DFT results

At the r2SCAN level, P at a Σ17(530)[001] STGB of bcc Mo (Mo-site substitution at the site of greatest compression, GB area per solute 0.87 nm²) (remark: this method missed its lab check) shows an E_seg vs. substitutional solute in bulk Mo (E_seg < 0: segregation favored) of -1.28 eV.